{"formula": "hydroxylated m-HfO₂(1̄11) with terminal and bridging OH coverages of 2.3 and 2.3 nm⁻²", "case": "surface O atom (bonded to 3 Hf, and to S of the adsorbate; 0.7 Å below the adsorbate-free surface's top heavy atom) beside intact adsorbed SOCl2, coverage 0.76 per nm²", "xc": "r2SCAN+rVV10", "remark": "partly dissociated, with a bond stretched by over 18%; at best metastable, as a reacted form is lower", "shortest bond length O-Hf [Å]": 2.36, "longest bond length O-Hf [Å]": 2.72, "bond length O-S (to the adsorbate) [Å]": 1.62}